optPBE-vdW run on trigonal Al6 Ca1 Eu2 Ge6 [P-31m, #162] finished: net magnetization = 0.92 μB/atom
hybrid DFT (HSE06) run on tetragonal Np1 P1 Se1 [P4/nmm, #129] finished: net magnetization = 1.14 μB/atom